DFT results

[harmonic transition-state theory on RPBE//rev-vdW-DF2] the reaction C2H2* + O* → CHC* + OH* on Co(0001): log10 of the forward rate constant in s⁻¹ at 200 °C, per site at unit coverages = -1.2, log10 of the forward rate constant in s⁻¹ at 300 °C, per site at unit coverages = 1.4, log10 of the forward rate constant in s⁻¹ at 400 °C, per site at unit coverages = 3.2, log₁₀(k_−1/s⁻¹), reverse step, per site with θ = 1 for each reacting adsorbate, T = 300 °C = 6.0
[transition-state theory on RPBE-D3(0) on r2SCAN+rVV10 geometries] one Si atom on free-standing graphene with a single C vacancy (remark: not checked against measurements; only between two bound sites, not for getting free; rough, by a factor of ten or more; no tunnelling): log10 of the rate constant in s⁻¹ for crossing the barrier through the sheet from the landing site at 25 °C = -9.2, log10 of the rate constant in s⁻¹ for crossing the barrier through the sheet from the landing site at 400 °C = 3.1
[r2SCAN on r2SCAN+rVV10 geometries] pristine (001) facet of m-HfO2, C atom (in C5H7O2; bonded to O and 2 C; one of 2 alike) of reacted acetylacetone (enol) (split into C5H7O2 (on Hf) and H (on O)), θ = 0.95 nm⁻² (remark: the surface is metastable, as it has a lower form; other products may be lower): C Bader charge (ground state) = 0.76 e, range of initial-state C 1s core-level shifts among like atoms (max − min) = 0.06 eV
[HSE] triclinic HfZrO4 (space group P-1, no. 2), Au on the Hf site (Au_{Hf}), chemically ordered alloy, elemental reservoirs (Δμi = 0 for all species) (remark: a hybrid suits this metal reservoir poorly; not checked against measurements): defect formation energy with EF halfway between the VBM and CBM = 11.84 eV, most stable charge state with the Fermi level at midgap = -1 e, formation energy at the VBM for charge state +1 = 11.81 eV, formation energy at the VBM for charge state -1 = 14.56 eV, formation energy at the VBM for charge state -2 = 17.90 eV, formation energy at the VBM for charge state -3 = 21.39 eV
[rev-vdW-DF2] splitting of the IrCl adsorbate into iridium and chlorine adatoms on the silicon-terminated (011) face of IrSi (unit-cell edges b < a < c) (remark: this method puts whole depositions too far uphill): energy change of the surface reaction, each species adsorbed on its own = 0.05 eV
[ωB97M-V without VV10//ωB97X-D3(BJ)] gaseous MoO(Me-amd)2, name: bis(N,N'-dimethylacetamidinato)oxomolybdenum (remark: not checked against measurements): average static electronic dipole polarizability = 25.1 Å3
[r²SCAN] amorphous InGaZnO4 (a-InGaZnO4), Ga atom (neighbours O at 1.83, 1.84 and 1.86 Å; H at 1.59 Å; nearest metal Zn at 2.91 Å; 1.59 Å from the defect) at an O vacancy holding one H (charge -1; as H on metal; the missing O was bonded to 1 In, 1 Ga and 1 Zn; nearest metals Ga at 1.8 Å, Zn at 2.1 Å, In at 2.6 Å, Zn at 2.7 Å and Zn at 3.3 Å) (remark: not checked against measurements; a learned potential made the glass; it may ionize in a larger cell; metals trap two of the electrons, and in HSE06 such forms are almost never as stable as charge +1; includes a lasting rearrangement of the glass; without the cell's charged background, about 0.2 eV higher per unit of positive charge; with the core hole its sign may differ): ΔEB(Ga 1s, initial state) with respect to the pristine-film Ga average = 0.18 eV, initial-state chemical shift of the Ga 1s XPS binding energy from the same atom's defect-free value = 0.39 eV
[r²SCAN] Σ25 (710)[001] symmetric tilt grain boundary in diamond-cubic Si (remark: from thin grains and few k-points, so it can be tenths of an eV off; the cell has a built-in field): highest occupied level relative to the bulk valence band maximum = -0.22 eV, lowest unoccupied level minus the bulk CBM = 0.04 eV
[r²SCAN] amorphous In-Ga-Zn oxide (In:Ga:Zn = 4:2:3), O atom (bonded to 4 Zn; 3.80 Å from the defect) at interstitial H (charge +1; as a hydroxyl; nearest metals Zn at 2.4 Å, Zn at 2.5 Å, Zn at 2.6 Å, In at 2.8 Å and In at 3.6 Å) (remark: not checked against measurements; a learned potential made the glass; includes a lasting rearrangement of the glass; without the cell's charged background, about 0.2 eV higher per unit of positive charge; with the core hole its sign may differ): ΔEB(O 1s, initial state) with respect to the pristine-film O average = 0.10 eV, initial-state chemical shift of the O 1s XPS binding energy from the same atom's defect-free value = -0.09 eV
[r2SCAN+SOC + Boltzmann transport] alpha-YC2 (remark: the same calculation in r2SCAN missed its lab check): electron mean free path λ along a at 295 K, from the ρλ product and the phonon-limited resistivity = 6.94 nm, electron mean free path λ along c at 295 K, from the ρλ product and the phonon-limited resistivity = 8.33 nm, current-weighted electron MFP along a at 295 K = 7.56 nm, current-weighted electron MFP along c at 295 K = 8.34 nm
[optB88-vdW//rev-vdW-DF2] Ir(CH2CHCH2)(CO)* dissociation into Ir(CO)* and CH2CHCH2* on the Al/Ir-terminated IrAl(110) surface (remark: this method puts whole depositions too far uphill): energy change of the surface reaction, each species adsorbed on its own = 0.41 eV
[r²SCAN] vacant O site with 2 additional H near the a-SiO2/a-InGaZnO4 interface (model #2), depth in a-SiO2 = 1.8 Å, relative to interface 2 (remark: one site in one model; one charge is only metastable; the same calculation in HSE06 missed its lab check): +2/+1 trap level above the valence band edge of amorphous InGaZnO4 = 3.25 eV, +2/0 trap level above the valence band edge of amorphous InGaZnO4 = 2.04 eV